First-principles data

We ran PBEsol + Boltzmann transport with electron-phonon scattering on cubic ReO₃ (Pm-3m) (remark: the same calculation in r2SCAN missed its lab check) and found that its phonon-limited resistivity at 295 K is 4.92 μΩ cm and its electron mean free path at 295 K, as ρλ over the phonon-limited resistivity is 26.3 nm. We ran ωB97M-V/SMD//B3LYP-D4 with 12 explicit outer waters on the reaction [TaF₅(OH)]⁻(aq) ⇌ [TaOF₅]²⁻(aq) + H⁺(aq) (remark: this method missed its lab check; the method's mean absolute error on like measurements is 1.6 log units) and found that its pKa at 25 °C is 5.5 and its standard Gibbs energy of reaction at 25 °C is 31.4 kJ/mol. We ran DFT (r2SCAN) on Li2CuAs (P63/mmc) and found that its lattice constant a is 4.154 Å and its lattice constant c is 7.924 Å. When the gas-phase reaction GeH3(OSiMe3) → GeH2 + SiMe3(OH) is calculated with ωB97M-V//PBE0-D3(BJ) (remark: not checked against measurements), the reaction enthalpy at 298 K is 174.3 kJ/mol, the Gibbs energy of reaction at 298 K and 1 bar is 130 kJ/mol, the Gibbs energy of reaction at 500 K and 1 bar is 97 kJ/mol and the Gibbs energy of reaction at 700 K and 1 bar is 65 kJ/mol.